Formula, Symmetry, Theory, Calculated Eg [eV]
rubidium mercury zinc fluoride RbHgZnF6, C2/m, HSE06, 0.20